## Si₂Ge≡Si• centre near the HfO2/SiO2/Si0.5Ge0.5(001) interface, Si0.5Ge0.5 pseudomorphically strained to Si, 0.6 Å into the Si0.5Ge0.5 from interface 4, the lower (001) face of Si0.5Ge0.5 against SiO2, total charge +1, reaction: Si-H + H on an anion → bare Si + H2
DFT (r2SCAN) results
remark: one path at one site in one model; the reactants have a lower arrangement; the same calculation in HSE06 missed its lab check
ΔE of the initial state vs. lone neutral DB, free H2 and one hole at E_VBM(Si0.5Ge0.5): 0.09 eV

## germanium dangling bond with two Si back-bonds and one Ge back-bond near the SiO2/Si0.5Ge0.5(001) interface, Si0.5Ge0.5 relaxed, 1.4 Å into the Si0.5Ge0.5 from interface 1, total charge +1, reaction: Ge-H + H in a bond of the channel → bare Ge + H2
DFT (r2SCAN) results
remark: one path at one site in one model; the same calculation in HSE06 missed its lab check
ΔE of the initial state vs. lone neutral DB, free H2 and one hole at E_VBM(Si0.5Ge0.5): 0.45 eV
E(TS) − E(neutral DB) − E(H2, gas) − E(hole at Si0.5Ge0.5 VBM): 1.21 eV
final-state energy minus the summed energies of the lone neutral dangling bond, gas-phase H2 and a hole at the Si0.5Ge0.5 valence band edge: 0.35 eV